Compound  Symmetry  Case  Method  Remark  Result
Ga2Al3N5  No. 44  Sn_{Al} defect (site 2 of 2), sublattice concentration 1/15  BEEF-vdW  doubtful: it includes the strain energy of another functional's geometry  energy of substitution 5.30 eV
NpAsTe  P4/nmm  (100) surface, 8.1 Å film  optB86b-vdW+SOC  doubtful: it includes the strain energy of another functional's geometry  surface energy γ 1.16 J/m2
Sr2Zn4GaSn3  No. 115  Bi_{Sn} defect (4-fold site), sublattice concentration 1/12  DFT-PBEsol  -  DOS within ~0.4 eV of EF 0.246 states/eV per atom
K2ThAu2Te4  No. 12  -  hybrid DFT (HSE06)  -  computed widest gap in the density of states around EF 1.219 eV; computed ε(lowest unoccupied) − ε(highest occupied) 1.219 eV
BaBi5  No. 71  -  DFT-PBEsol  doubtful: it relaxed to a cell whose proportions differ from the given one's by over 8%; without LO-TO splitting  ω_max(Γ) 112 cm⁻¹
B2 TiZn  Pm-3m  neutral Ti-on-Zn antisite, 32-atom cell  DFT-PBEsol  doubtful: the moment doesn't fit the electron count, so bands are partly filled on this k-mesh  total spin moment per cell 1.484 Bohr magnetons; maximum local spin moment 0.546 Bohr magnetons
CsSnFBr2  No. 2  neutral Br_{i} defect, calculated in a cell of 30 atoms  DFT (r2SCAN)  -  total spin moment per cell 1 Bohr magnetons; maximum local spin moment 0.149 Bohr magnetons
InBi2Te4  No. 166  neutral V_{Te} defect (3-fold site), supercell size: 28 atoms, reference: pure elements  r²SCAN+D3(BJ)  -  E_f 1.36 eV
Zr2TiNbN4  P-6m2  (11-20) surface, 7.6 Å film  BEEF-vdW  -  DOS within ~0.2 eV of EF 0.536 states/eV per atom
InGa4AlP6  No. 25  B_{Ga} defect (site 2 of 4), sublattice concentration 1/8  AM05  doubtful: it includes the strain energy of another functional's geometry  energy of substitution 1.18 eV
Ca2Sc2AlZn7  No. 35  near configuration  SevenNet-0 (machine-learned potential)  -  pair binding energy (negative = bound) 0.025 eV
orthorhombic MnAl6  -  Cd_{Al} defect (site 1 of 3), sublattice concentration 1/36  r²SCAN+rVV10  -  DOS within ~0.4 eV of EF 0.339 states/eV per atom
CaPb (110)  No. 123  20.1 Å thick  DFT (LDA)  doubtful: it includes the strain energy of another functional's geometry  surface energy γ 0.62 J/m2
MgHgTe2 (100)  No. 31  6.9 Å thick  DFT-PBEsol  -  electron affinity χ 3.77 eV
Fe2CoPtB2 (110)  No. 42  3.7 Å thick  PBEsol+DMFT  -  maximum long-time d-shell magnetic moment in the paramagnetic phase 2.479 Bohr magnetons; instantaneous d-shell moment (maximum over sites) 2.724 Bohr magnetons
K2PdF4  C2/m  (110) surface, 5.0 Å film  DFT (r2SCAN)  -  surface energy γ 0.35 J/m2